ordered Si<sub>0.5</sub>Ge<sub>0.5</sub>Cl<sub>2</sub> (Pmn2<sub>1</sub>, no. 31), +3% equibiaxial strain in (100), other strain components zero; LDA (remark: without LO-TO splitting); highest zone-center phonon 605 cm-1
Y<sub>4</sub>HfZrN<sub>6</sub> (C2/m, no. 12); r2SCAN+SOC; density of states within about 0.4 eV of the Fermi level 0.186 states/eV per atom
ordered BaSe<sub>0.5</sub>S<sub>0.5</sub> (P4/mmm, no. 123); HSE; computed band gap 2.94 eV
Al2S2IBr (Cm), +3.6% shear strain between [010] and [100]; r2SCAN+D3(BJ) (remark: without LO-TO splitting); highest zone-center phonon 493 cm-1
ordered Si<sub>1.5</sub>Ge<sub>0.5</sub>C (Cm, no. 8); optPBE-vdW; volume 14.4 Å³/atom
NiRhAl2 (I-4m2); GGA-PBEsol; elastic constant C44 68.93 GPa
Co<sub>5</sub>PtCu<sub>6</sub> (P-62m, no. 189); HSE (remark: doubtful); volume 12.3 Å³/atom
BaSrHf2O6 (Imm2, No. 44); HSE; computed band gap 5.49 eV
In<sub>2</sub>GaAlAs<sub>4</sub> (P-4m2, no. 115); GGA-PBEsol (remark: without LO-TO splitting); highest zone-center phonon 351 cm-1
lanthanum tantalate (Cmc2<sub>1</sub>, no. 36), -3% isotropic strain within the (100) plane; PET-MAD-S 1.6 (machine-learned potential); energy relative to the unstrained cell 16.91 meV/atom; mean in-plane stress, positive in tension -7.059 GPa
Ir6CrTi (P4/mmm); GGA-PBEsol; bulk modulus 339 GPa
Au2InSnSb2 (R3m); PET-OMat-S (machine-learned potential) (remark: without LO-TO splitting); highest zone-center phonon 117 cm-1
Fe2IrZn (P4/mmm); PBEsol+DMFT; computed band gap 0.00 eV
Rb<sub>2</sub>AcYTeS<sub>3</sub> (Pm, no. 6); r²SCAN; density 4.494 g/cm³; mean distance to the nearest neighbour 3.001 Å; lattice constant a 7.574 Å; lattice constant b 4.380 Å; lattice constant c 8.361 Å; β of the conventional cell 108.8 °
PbSc<sub>2</sub>GeO<sub>6</sub> (R3, no. 146); HISS; electron effective mass 0.82 m_e
Hf<sub>3</sub>Zn<sub>2</sub>Ga (P-3m1, no. 164); r²SCAN; formation energy -0.28 eV/atom
W2IrCo (I4/mmm); HSE12s; elastic constant C13 221.2 GPa; elastic constant C33 572.5 GPa; elastic constant C44 206.9 GPa; Poisson's ratio (Hill average) 0.277; longitudinal speed of sound in a polycrystal 5.546 km/s; transverse speed of sound in a polycrystal 3.080 km/s
In<sub>2</sub>GaAlP<sub>4</sub> (P3m1, no. 156); GGA-PBEsol; computed band gap 0.70 eV [lab value: Al0.25Ga0.25In0.5P (alloy, F-43m): band gap = 2.25 eV (disordered alloy, at direct-indirect crossover composition)]
LaCu<sub>2</sub>SnGe (I4mm, no. 107); HSE; computed band gap 0.00 eV
Al8P4As3Sb (P3m1); HSE; computed smallest direct gap 1.222 eV; hole mass (harmonic mean over directions) 0.286 m_e
CaPd<sub>3</sub>B (P4mm, no. 99); GGA-PBEsol; bulk modulus 141 GPa
tetragonal scheelite lutetium niobate, +1% equibiaxial strain in (001), other strain components zero; r²SCAN; lowest optical phonon at the zone centre (negative if imaginary) 108.7 cm⁻¹; mean electronic relative permittivity 4.548; long-wavelength refractive index (mean over directions) 2.133; birefringence (extraordinary less ordinary index) -0.085
ScZr<sub>4</sub>Mg (Cmmm, no. 65); PET-MAD-S 1.6 (machine-learned potential) (remark: without LO-TO splitting); highest zone-center phonon 246 cm-1
InGa<sub>3</sub>P<sub>2</sub>Bi<sub>2</sub> (Pm, no. 6); GGA-PBEsol; volume 26.4 Å³/atom
Ti<sub>3</sub>Zn<sub>2</sub>In (P4/mmm, no. 123); GGA-PBEsol (remark: without LO-TO splitting); highest zone-center phonon 249 cm-1
lithium niobate-type magnesium metatitanate, under uniaxial strain of -0.5% in the [0001] direction; PET-OMAD-S (machine-learned potential); mean lattice thermal conductivity at 300 K 11.15 W/(m K); lattice thermal conductivity across the c axis at 300 K 11.25 W/(m K); lattice thermal conductivity along the c axis at 300 K 10.95 W/(m K); mean lattice thermal conductivity at 300 K with a single isotope of each element 11.26 W/(m K) [lab value: unstrained MgTiO3 (R-3): thermal conductivity = 6.7 W/(m K) (ceramic, 298 K, 1.7% porosity), thermal conductivity = 7.53 W/(m K) (commercial dielectric ceramic grade)]
TiMnPt<sub>2</sub> (I4/mmm, no. 139); HISS; volume 15.1 Å³/atom
BaCdOPo (P63mc), +1.5% biaxial strain in the (10-10) plane; HSE; computed smallest direct gap 1.357 eV
Ti8Fe2ZnCd (I4/mmm), -0.75% uniaxial strain along [001]; r²SCAN; lowest optical phonon at the zone centre (negative if imaginary) 109.6 cm⁻¹
BaRu<sub>2</sub>SiP (I4mm, no. 107); PBEsol+DMFT; largest lasting moment of a d shell in the paramagnet 0.066 μB; largest instantaneous moment of a d shell 1.416 μB; mass enhancement of the quasiparticles 1.093
wurtzite zinc sulphide, under uniaxial strain of -3% in the [1-100] direction; mBJ; computed smallest direct gap 3.713 eV [lab value: unstrained ZnS (2H, P63mc): band gap = 3.91 eV (2 K, gap at Gamma)]
ordered Mg<sub>0.875</sub>Zn<sub>0.125</sub> (Fm-3m, no. 225); HSE (remark: doubtful: the k-mesh, or the interpolation on it, may be too coarse); density of states within about 0.2 eV of the Fermi level 0.413 states/eV per atom